Simulation summary

We ran r²SCAN on HfMnSi in Pnma and found that its Mn spin moment magnitude (with SOC) is 3.05 μB.

When Sr3TiTa2O9 in C2/m is calculated with r2SCAN+U, the Ti spin moment magnitude (with SOC) is 0.70 μB.

We ran r²SCAN on Fe2Rh5Ir2 in P-1 and found that its Fe spin moment magnitude (with SOC) is 3.20 μB.

When RbRhNp2S4 in Cmcm is calculated with r²SCAN, the Rh spin moment magnitude (with SOC) is 0.30 μB, the Np spin moment magnitude (with SOC) is 3.24 μB and the total spin magnetic moment with spin-orbit coupling is 6.59 μB per formula unit.

We ran r²SCAN on Ni2Pt5Zn in Pbam and found that its Ni spin moment magnitude (with SOC) is 0.90 μB, its Pt spin moment magnitude (with SOC) is 0.20 μB and its total spin magnetic moment with spin-orbit coupling is 2.65 μB per formula unit.

We ran r2SCAN+rVV10 on BaUNpS6 in P-31c and found that its U spin moment magnitude (with SOC) is 0.14 μB and its Np spin moment magnitude (with SOC) is 2.69 μB.

When NiRhPtSn in F-43m is calculated with r²SCAN, the Ni spin moment magnitude (with SOC) is 0.56 μB and the total spin magnetic moment with spin-orbit coupling is 0.37 μB per formula unit.

We ran r2SCAN+U on Bi2NiHfO6 in P2_1/c and found that its Ni spin moment magnitude (with SOC) is 1.72 μB.

We ran r2SCAN+rVV10 on K2Ag2PaSe4 in C2/m and found that its Pa spin moment magnitude (with SOC) is 0.90 μB.

When KTl2MnCl6 in P-1 is calculated with r2SCAN+U+rVV10, the Mn spin moment magnitude (with SOC) is 3.75 μB and the total spin magnetic moment with spin-orbit coupling is 4.00 μB per formula unit.

When Ti4VSiSb2 in I4/mcm is calculated with r²SCAN, the V spin moment magnitude (with SOC) is 1.41 μB.

When FeRh2Pt8 in C2/m is calculated with r²SCAN, the Fe spin moment magnitude (with SOC) is 3.51 μB, the Rh spin moment magnitude (with SOC) is 0.66 μB, the Pt spin moment magnitude (with SOC) is 0.28 μB and the total spin magnetic moment with spin-orbit coupling is 6.88 μB per formula unit.